formula & space group & system & functional & result \\
\hline
NaCaIrH$_6$ & P4/nmm & under biaxial strain of +1.6% in the (001) plane, other dimensions fixed & DFT-LDA & calculated E$_g$ (direct) 3.233 eV \\
Sb$_4$TeSe$_3$I$_4$ & P3m1 & - & DFT-LDA & hole eff. mass (directional harmonic avg.) 0.348 m_e \\